First-principles data

Within r2SCAN meta-GGA, Cu₃Co₃O₈ in Imm2, no. 44 is found to have a mean atomic volume of 9.6 Å3/atom. Within r²SCAN+rVV10, K₂NiP₂ in Cmcm, no. 63 is found to have an E_form of -0.58 eV atom⁻¹. Within HSE06 hybrid DFT, Na₃LaBr₆ in C2, no. 5 is found to have a computed direct band gap of 5.60 eV. ZrBeB in P6₃/mmc, no. 194 was studied in r2SCAN meta-GGA, where its shear modulus G equals 157.3 GPa and its Young's modulus E equals 364 GPa. Within DFT (PBE), Lu₃O₄Br in Cmcm, no. 63 is found to have a computed direct band gap of 4.02 eV. Within r2SCAN meta-GGA, NaNiSn in P4/nmm, no. 129 is found to have a mean atomic volume of 22.0 Å3/atom. Within r2SCAN meta-GGA, Mn₃Co₃B₂C in P6̄, no. 174 is found to have a mean atomic volume of 9.2 Å3/atom. Within r2SCAN meta-GGA, AuGaP₂S₆ in R3, no. 146 is found to have a mean atomic volume of 21.9 Å3/atom. Within r2SCAN meta-GGA, Tl₂CrVCl₆ in C2/m, no. 12 is found to have an E_form of -1.43 eV atom⁻¹. antifluorite Ag2Te in Fm-3m was studied in r²SCAN+rVV10, where its magnetization M equals 0.00 μ_B/atom. FeSe₂ (iron diselenide) in Cmce, no. 64 was studied in r2SCAN meta-GGA, where its magnetization M equals 0.00 μ_B/atom. Within r²SCAN with independent particles and HSE06's gap, ZnPdTeO₆ in P312, no. 149 (gap: HSE06, wavelength: 589, thickness: 500) is found to have an ion-clamped dielectric constant within the independent-particle approximation (IPA) of 5.45. Pb₄BiO₄(PO₄) in P1̄, no. 2 was studied in HSE06+D3, where its computed direct band gap equals 3.52 eV, its computed band-gap energy (incl. SOC) equals 3.37 eV, its D_calc equals 8.73 g/cm3 and its energy relative to the most stable decomposition products equals -5 meV atom⁻¹. LuOs3Be2 in P6/mmm (no spin) was studied in r2SCAN meta-GGA, where its computed E_gap equals 0.00 eV. Cu5Al2B3S10 in C222 was studied in DFT (PBE), where its computed direct band gap equals 2.07 eV. Within r2SCAN meta-GGA, MnSb₂ (manganese diantimonide) in I4/mcm, no. 140 is found to have a magnetization M of 0.00 μ_B/atom. Within HSE06 hybrid DFT, NaOCN (sodium cyanate) in R3m, no. 160 is found to have a computed E_gap of 5.96 eV. UB in R3̄m, no. 166 was studied in r2SCAN meta-GGA, where its incompressibility equals 86 GPa. Within r²SCAN+U, Zn₂FeO₃ in P2₁, no. 4 is found to have a maximum local moment m_max of 3.30 Bohr magnetons, a saturation magnetization of 0.00 T and an E(lowest non-FM order) − E(FM) of -48 meV per magnetic atom. Within rev-vdW-DF2, BrCl₃O in P2₁, no. 4 is found to have a magnetization M of 0.00 μ_B/atom. Within r2SCAN meta-GGA, Li₂Pd₃O₇ in P1̄, no. 2 is found to have an E_form of -0.91 eV atom⁻¹. Cu₄NiO₅ in Imm2, no. 44 was studied in r2SCAN meta-GGA, where its E_form equals -0.79 eV atom⁻¹. Within r2SCAN meta-GGA, CsCrBi2Sb in Pm is found to have a maximum local moment m_max of 3.21 Bohr magnetons, a saturation magnetization of 0.00 T and an absolute DOS spin polarization at E_F of 0.0 %. Cs₂TeBr₆ (cesium tellurium bromide) in P3̄m1, no. 164 was studied in a fit to the RPA's screening (on r²SCAN's bands), where its screening parameter equals 1.16 Å⁻¹.